CaCu2Ga in R-3m by MACE-MPA-0 (machine-learned potential) => minimum optical phonon frequency ω_min at the Γ point (imaginary modes negative) 58.86 cm^-1
Nb11Ru in Immm by MACE-MPA-0 (machine-learned potential) => minimum optical phonon frequency ω_min at the Γ point (imaginary modes negative) 112.7 cm^-1
AgCu2AsSe4 in I-42m by SevenNet-l3i5 (machine-learned potential) => minimum optical phonon frequency ω_min at the Γ point (imaginary modes negative) 26.30 cm^-1
Na6Si2O7 in C2/m by MACE-MPA-0 (machine-learned potential) => minimum optical phonon frequency ω_min at the Γ point (imaginary modes negative) -35.12 cm^-1